Calculations on the Sc-Os-In-Ga compound Sc6Os6InGa16 (Fm-3m) with DFT-r2SCAN yield a total magnetic moment per atom of 0.0 μ_B/atom.
With DFT-r2SCAN, we obtain for the barium iridium oxide BaIr2O6 (R3) a total magnetic moment per atom of 0.0 μ_B/atom.
Calculations on Li4RhIrPd8Ag6In12 (F-43m) with rev-vdW-DF2 yield a total magnetic moment per atom of 0.0 μ_B/atom.
With HSE06+D3, we obtain for Mg4CdTe5 (P63/mmc) a total magnetic moment per atom of 0.0 μ_B/atom.
With DFT-r2SCAN, we obtain for Na2Li9CuV12O36 (C2) a total magnetic moment per atom of 0.0 μ_B/atom.
Calculations on orthorhombic LaInO3 (Pnma) with r2SCAN+rVV10 yield a total magnetic moment per atom of 0.0 μ_B/atom.
With HSE06+D3, we obtain for Mo2SbAs3Te4 (P3m1) a total magnetic moment per atom of 0.0 μ_B/atom.
With DFT-HSE06, we obtain for Ag16Be8Ge7TeO32 (C2) a total magnetic moment per atom of 0.0 μ_B/atom.